Computed values

Task: estimate the transition-state theory on HSE06-D3(BJ)//r2SCAN+rVV10 result for the reaction O-H* + AlCl3 → O-AlCl2* + HCl at a full inhibitor layer of (dimethylamino)trimethylsilane (bound by SiMe3(NMe2) + H* → SiC3H9* + C2H7N; 2.8 per nm²) on a-SiO2 with a surface OH coverage of 4.1 per nm² (in-plane cell area 1.45 nm², pressure of the gas 10 Pa) (remark: not checked against measurements; one patch of a glass that a learned potential made; the slab has a lower form; with estimated vibrations).
Answer: log10 of the rate constant of the reaction from the adsorbed state in s⁻¹ (250 °C) -0.7